Computed values

Pb4S3Se [Pmmm, #47], ε_biax = -2.4% in the (001) plane; PBEsol; E(ε) − E(0) 11.02 meV/atom; half-trace of the in-plane stress tensor (compression negative) -2.838 GPa
Ti5SnN6 [C2/m, #12], ε_biax = +3% in the (001) plane; PET-MAD-S 1.6 (machine-learned potential); E(ε) − E(0) 27.29 meV/atom; half-trace of the in-plane stress tensor (compression negative) 13.89 GPa
2H-CuScO2 [P63/mmc], -2% biaxial strain in the (0001) plane; PBE; E(ε) − E(0) 7.910 meV/atom; half-trace of the in-plane stress tensor (compression negative) -4.702 GPa
MgZn4O5 [C2/m, #12], ε_biax = -1.5% in the (001) plane; MACE-MPA-0+D3(BJ) (machine-learned potential); E(ε) − E(0) 4.126 meV/atom; half-trace of the in-plane stress tensor (compression negative) -4.564 GPa
Ru3RhCo2Al6 [Cm, #8], ε_biax = -3.6% in the (001) plane; PBE; E(ε) − E(0) 47.33 meV/atom; half-trace of the in-plane stress tensor (compression negative) -17.44 GPa
Sr2HfZrN4 [C2/m, #12], +4.5% uniaxial deformation along [100]; PET-OMat-S (machine-learned potential); E(ε) − E(0) 25.36 meV/atom; uniaxial stress σ (positive in tension) 12.28 GPa
MgY2NiAg [Cmmm, #65], (100) plane strained biaxially by +4.5%, remaining dimensions unchanged; BLYP; E(ε) − E(0) 36.73 meV/atom; half-trace of the in-plane stress tensor (compression negative) 5.027 GPa
GeSc2Se2Te2 [Imm2, #44], ε_biax = -2% in the (001) plane; LDA; E(ε) − E(0) 12.34 meV/atom; half-trace of the in-plane stress tensor (compression negative) -3.978 GPa